Mo2SSe3 (space group Pmn21), -0.8% biaxial strain in the (001) plane | r2SCAN+D3(BJ) | maximum first-shell S–neighbour separation r$_{max}$: 2.401 Å | relative change in the (001) interplanar spacing: 0.385 %